DFT results

At the B2GP-PLYP-D3(BJ)//ωB97X-D3(BJ) level, the gas-phase dissociative ionization e⁻ + RhCp(py) → RhCp + pyridine⁺ + 2 e⁻ (py: pyridine) (remark: not checked against measurements) shows a 0 K thermochemical threshold energy of 11.70 eV.
At the RPBE level, a lone copper adatom on a pseudomorphic Ag monolayer film on W(110) (remark: the same calculation in r2SCAN+rVV10 missed its lab check on metal adatoms; the clean slab's structure differs between functionals; the added element's arrangement is assumed) shows an energy change on adsorbing an isolated atom on the surface (negative if bound) of -2.233 eV.